Computed values

Mg9AgIn2 (space group P4/mmm), Sn substituting for In, 1 in 8 by r²SCAN → density of states within about 0.4 eV of the Fermi level 0.376 states/eV per atom
Rh2InSi (space group P4/mmm), Sn substituting for In, 1 in 8 by PBEsol → density of states within about 0.4 eV of the Fermi level 0.364 states/eV per atom
WC-type molybdenum mononitride, point defect Br_N, x_Br = 3.7% by BEEF-vdW → density of states within about 0.4 eV of the Fermi level 0.606 states/eV per atom
SrLa2Ag2Al7 (space group #12), point defect In_Ag, 1 out of 6 by r²SCAN+SOC → density of states within about 0.4 eV of the Fermi level 0.362 states/eV per atom
YAg2Si2 (space group #139), neutral point defect Si_Ag, supercell of 25 atoms by HSE06 → density of states within about 0.4 eV of the Fermi level 0.243 states/eV per atom
TiNbZnSn (space group Pmmm), neutral Sn-on-Zn antisite, 32-atom cell by PBEsol → density of states within about 0.4 eV of the Fermi level 0.524 states/eV per atom
triiron aluminide (space group #123), point defect Mn_Fe (next to 2 Al and 12 Fe), 1 out of 24 by PBEsol (remark: doubtful: it relaxed to a cell whose proportions differ from the given one's by over 8%) → density of states within about 0.4 eV of the Fermi level 1.118 states/eV per atom, spin polarisation near the Fermi level 35.06 %, net spin moment of the cell 26.21 μB, largest spin moment on one atom 2.173 μB
TaW2Mo5 (space group I4/mmm), neutral Mo-on-W antisite, 32-atom cell by rev-vdW-DF2 → density of states within about 0.4 eV of the Fermi level 0.500 states/eV per atom
orthorhombic La2CoO4 (space group #64), point defect P_O (6-fold site), 1 out of 16 by HSE06 → density of states within about 0.4 eV of the Fermi level 0.001 states/eV per atom, largest spin moment on one atom 2.643 μB
Mg5IrPd4 (space group #123), point defect Pt_Ir, 1 out of 4 by r²SCAN → density of states within about 0.4 eV of the Fermi level 0.271 states/eV per atom
Ca3Pd9B2Ge (space group #147), point defect Sc_Ca (12-fold site), 1 out of 9 by HSE06 → density of states within about 0.4 eV of the Fermi level 0.277 states/eV per atom
Pt2Ni3CuAl6 (space group #38), point defect Au_Pt (next to 8 Al, 1 Cu, 1 Ni and 4 Pt), 1 out of 4 by PBEsol → density of states within about 0.4 eV of the Fermi level 0.308 states/eV per atom
BaMg2AuAg (space group #107), point defect Sr_Ba, 1 out of 5 by HSEsol → density of states within about 0.4 eV of the Fermi level 0.449 states/eV per atom
V5Ru6Si (space group Cmmm) by PBEsol → density of states within about 0.4 eV of the Fermi level 1.041 states/eV per atom, shear modulus (Hill average) 84.23 GPa, Young's modulus (Hill average) 229.5 GPa, Poisson's ratio (Hill average) 0.363, longitudinal speed of sound in a polycrystal 6.412 km/s, transverse speed of sound in a polycrystal 2.977 km/s
HfNi4Al3 (space group #166), point defect Pb_Al (8-fold site), 1 out of 12 by PBEsol → density of states within about 0.4 eV of the Fermi level 0.515 states/eV per atom
Al6N4PSb (space group #8), neutral point defect V_Al (site 2 of 6), supercell of 24 atoms by mBEEF → density of states within about 0.4 eV of the Fermi level 0.207 states/eV per atom
FrRbO4 (space group #12), point defect Cl_O (site 1 of 2), 1 out of 16 by SCAN → density of states within about 0.4 eV of the Fermi level 1.317 states/eV per atom
MgSc3S (space group #221), point defect Mn_Mg, 1 out of 8 by HISS (remark: doubtful) → density of states within about 0.4 eV of the Fermi level 0.533 states/eV per atom, spin polarisation near the Fermi level 3.17 %, net spin moment of the cell 1.939 μB, largest spin moment on one atom 4.946 μB
CaAg6Al6 (space group #12), neutral point defect Ca_Ag (site 1 of 3), supercell of 26 atoms by r²SCAN → density of states within about 0.4 eV of the Fermi level 0.250 states/eV per atom
Zr6TiC7 (space group R-3m) by r²SCAN → density of states within about 0.4 eV of the Fermi level 0.144 states/eV per atom
dizirconium silicide (space group #140), point defect In_Si, 1 out of 8 by TM → density of states within about 0.4 eV of the Fermi level 0.676 states/eV per atom
Ta3PbS6 (space group #193), neutral point defect Pb_S, supercell of 40 atoms by HSE06 → density of states within about 0.4 eV of the Fermi level 0.238 states/eV per atom
YTaN2 (space group #62) by HSE06 → density of states within about 0.4 eV of the Fermi level 0.110 states/eV per atom
Pd5Al6 (space group #12), point defect Si_Al (12-fold site), 1 out of 30 by PBEsol → density of states within about 0.4 eV of the Fermi level 0.316 states/eV per atom
Hf4AlP (space group #97), point defect Nb_Hf, 1 out of 16 by WC → density of states within about 0.4 eV of the Fermi level 0.485 states/eV per atom
TiCuAl6 (space group #65), neutral point defect Cu_Ti, supercell of 32 atoms by BEEF-vdW → density of states within about 0.4 eV of the Fermi level 0.395 states/eV per atom
LaAuCuGa2 (space group #67), point defect Zn_Au, 1 out of 6 by MS-B86bl → density of states within about 0.4 eV of the Fermi level 0.512 states/eV per atom
SnSi5C2 (space group Pmm2) by vdW-DF3-opt1 → density of states within about 0.4 eV of the Fermi level 0.288 states/eV per atom
PtZn7 (space group #225), point defect Pd_Pt, x_Pd = 25% by OFR2 → density of states within about 0.4 eV of the Fermi level 0.244 states/eV per atom
Zr2Ta3Si4 (space group #14), neutral point defect V_Si (next to 1 Si, 5 Ta and 3 Zr), supercell of 36 atoms by r²SCAN+rVV10 → density of states within about 0.4 eV of the Fermi level 0.299 states/eV per atom
Sr2Ir2GaSi (space group #99) by HSE06 → density of states within about 0.4 eV of the Fermi level 0.403 states/eV per atom
CaMgPd2Ga2 (space group #164), point defect Au_Pd, 1 out of 12 by PBEsol → density of states within about 0.4 eV of the Fermi level 0.412 states/eV per atom